wurtzite gallium nitride [#186], Be-In pair (Be_i–In_Ga), charge +2, atom: Be with 3 N at 1.63 to 1.67 Å and 5 Ga at 2.24 to 2.57 Å, part of the defect by r2SCAN ΔSCF (remark: such values missed their lab check, which had only other elements) -> core-level Be 1s binding-energy shift (relative to Be on Ga's site at charge -1) 2.57 eV
β-Ga2O3 [C2/m], Be on Ga's site next to interstitial H, charge 0, on the Ga site with 4 O at 1.84 to 1.87 Å, atom: Be with 4 O at 1.60 to 1.94 Å, part of the defect by PBEsol ΔSCF on r2SCAN geometries (remark: such values missed their lab check, which had only other elements) -> core-level Be 1s binding-energy shift (relative to Be on Ga's site at charge -1) 0.58 eV
w-aluminum nitride, Ti-Be pair (Ti_Al–Be_Al), charge 0, atom: Be with 4 N at 1.80 to 1.93 Å, part of the defect by HSE06 ΔSCF on r2SCAN geometries (remark: such values missed their lab check, which had only other elements) -> core-level Be 1s binding-energy shift (relative to Be on Al's site at charge -1) 0.69 eV
CuAu-I ordered InGaAs2 [#115], H-Be pair (H_i–Be_Ga), In and Ga in alternate (001) planes (the real alloy is mostly random), charge 0, atom: Be with 3 As at 2.22 to 2.25 Å, part of the defect by HSE06 ΔSCF on r2SCAN geometries (remark: such values missed their lab check, which had only other elements; one k-point can split like atoms by about 0.3 eV) -> core-level Be 1s binding-energy shift (relative to Be on Ga's site at charge -1) 0.64 eV